Compound & Case & Method & Distance from the P solute to the nearest Cu atom [Å] & P solute charge from Bader analysis [e] & V_Vor(P solute) [Å3] \\
\hline
P at the fcc Cu Σ27(115)[1-10] symmetric tilt grain boundary & most stable site, solute coverage of 1 atom per 1.00 nm² & DFT-r2SCAN & 2.44 & -0.55 & 11.3 \\